Simulation summary

Formula & Symmetry & lab value & Theory & Result \\
\hline
FeMn$_5$As$_4$ & Cmc2$_1$, No. 36 & - & PBE & a-axis lattice constant 3.456 angstrom; unit cell dimension b 13.11 angstrom; unit-cell parameter c 12.72 angstrom \\
Fe$_2$BiScO$_6$ & R3, No. 146 & - & PBEsol & V/N 11.4 Å3/atom \\
InGaBi$_2$S$_6$ & P$\bar{6}$m2, No. 187 & - & SevenNet-0 (machine-learned potential) & V/N 25.2 Å3/atom \\
B2 CoHf & - & a = 3.165 Å (primitive cubic, powder, mechanically alloyed) & PBE & density 12.52 g/cm3; average nearest-neighbour interatomic distance 2.735 angstrom; a-axis lattice constant 3.158 angstrom; mean distance d$_{avg}$ of the 8 nearest atoms from the Hf site 2.735 angstrom \\